First-principles data

When Al5Rh4Ti (space group P4/mmm) is calculated with r²SCAN, the N_3d(E_F) of Ti in states/(eV·Ti atom) is 0.56, the N_4d(E_F) of Rh in states/(eV·Rh atom) is 0.27 and the N_3p(E_F) of Al in states/(eV·Al atom) is 0.12.

When Gd2Co17 (space group R-3m) is calculated with r²SCAN, the N_5d(E_F) of Gd in states/(eV·Gd atom) is 0.47, the N_4f(E_F) of Gd in states/(eV·Gd atom) is 0.020 and the N_3d(E_F) of Co in states/(eV·Co atom) is 0.80.

We ran r²SCAN on Ta5Nb2W (space group Pbam) and found that its N_5d(E_F) of Ta in states/(eV·Ta atom) is 0.84, its N_4d(E_F) of Nb in states/(eV·Nb atom) is 0.96 and its N_5d(E_F) of W in states/(eV·W atom) is 0.60.

When Pd3NiSr2Sb4 (space group P-4m2) is calculated with r²SCAN, the N_4d(E_F) of Sr in states/(eV·Sr atom) is 0.35, the N_3d(E_F) of Ni in states/(eV·Ni atom) is 0.88, the N_4d(E_F) of Pd in states/(eV·Pd atom) is 0.25, the N_5s(E_F) of Sb in states/(eV·Sb atom) is 0.049 and the N_5p(E_F) of Sb in states/(eV·Sb atom) is 0.44.

We ran r²SCAN on La4Ge2N (space group Cmce) and found that its N_5d(E_F) of La in states/(eV·La atom) is 0.81, its N_4f(E_F) of La in states/(eV·La atom) is 0.088, its N_4s(E_F) of Ge in states/(eV·Ge atom) is 0.009, its N_4p(E_F) of Ge in states/(eV·Ge atom) is 0.15 and its N_2p(E_F) of N in states/(eV·N atom) is 0.039.

We ran r²SCAN on TlAuLi2 (space group F-43m) and found that its N_5d(E_F) of Au in states/(eV·Au atom) is 0.086, its N_6s(E_F) of Tl in states/(eV·Tl atom) is 0.059 and its N_6p(E_F) of Tl in states/(eV·Tl atom) is 0.79.

We ran r²SCAN on SnGa5Rh6 (space group Cmmm) and found that its N_4d(E_F) of Rh in states/(eV·Rh atom) is 0.38, its N_4s(E_F) of Ga in states/(eV·Ga atom) is 0.067, its N_4p(E_F) of Ga in states/(eV·Ga atom) is 0.14, its N_5s(E_F) of Sn in states/(eV·Sn atom) is 0.075 and its N_5p(E_F) of Sn in states/(eV·Sn atom) is 0.17.

We ran r²SCAN on In3Hf2Mg3 (space group Pmmm) and found that its N_5d(E_F) of Hf in states/(eV·Hf atom) is 0.95, its N_5s(E_F) of In in states/(eV·In atom) is 0.014 and its N_5p(E_F) of In in states/(eV·In atom) is 0.16.

We ran r²SCAN on Ba2NiPt3Sn4 (space group P-4m2) and found that its N_5d(E_F) of Ba in states/(eV·Ba atom) is 0.51, its N_3d(E_F) of Ni in states/(eV·Ni atom) is 0.74, its N_5d(E_F) of Pt in states/(eV·Pt atom) is 0.26, its N_5s(E_F) of Sn in states/(eV·Sn atom) is 0.043 and its N_5p(E_F) of Sn in states/(eV·Sn atom) is 0.53.

When Cd4HgO5 (space group I4/m) is calculated with r²SCAN, the N_5d(E_F) of Hg in states/(eV·Hg atom) is 0.088, the N_4d(E_F) of Cd in states/(eV·Cd atom) is 0.008 and the N_2p(E_F) of O in states/(eV·O atom) is 0.11.

We ran r²SCAN on Co3Zr3Si (space group C2/m) and found that its N_4d(E_F) of Zr in states/(eV·Zr atom) is 0.65, its N_3d(E_F) of Co in states/(eV·Co atom) is 0.48 and its N_3p(E_F) of Si in states/(eV·Si atom) is 0.21.

We ran r²SCAN on LuCu5 (space group F-43m) and found that its N_5d(E_F) of Lu in states/(eV·Lu atom) is 1.01, its N_4f(E_F) of Lu in states/(eV·Lu atom) is 0.003 and its N_3d(E_F) of Cu in states/(eV·Cu atom) is 0.15.

We ran r²SCAN on Sr2AgAu6Ga (space group C2/m) and found that its N_4d(E_F) of Sr in states/(eV·Sr atom) is 0.36, its N_4d(E_F) of Ag in states/(eV·Ag atom) is 0.050, its N_5d(E_F) of Au in states/(eV·Au atom) is 0.074, its N_4s(E_F) of Ga in states/(eV·Ga atom) is 0.12 and its N_4p(E_F) of Ga in states/(eV·Ga atom) is 0.44.

We ran r²SCAN on Sc5Cr2C7 (space group Cmmm) and found that its N_3d(E_F) of Sc in states/(eV·Sc atom) is 0.24, its N_3d(E_F) of Cr in states/(eV·Cr atom) is 0.48 and its N_2p(E_F) of C in states/(eV·C atom) is 0.068.

When Co12CeB6 (space group R-3m) is calculated with r²SCAN, the N_5d(E_F) of Ce in states/(eV·Ce atom) is 0.27, the N_4f(E_F) of Ce in states/(eV·Ce atom) is 1.02, the N_3d(E_F) of Co in states/(eV·Co atom) is 0.51 and the N_2p(E_F) of B in states/(eV·B atom) is 0.15.

When YPt2Zn (space group R-3m) is calculated with r²SCAN, the N_4d(E_F) of Y in states/(eV·Y atom) is 0.48, the N_5d(E_F) of Pt in states/(eV·Pt atom) is 0.15 and the N_3d(E_F) of Zn in states/(eV·Zn atom) is 0.010.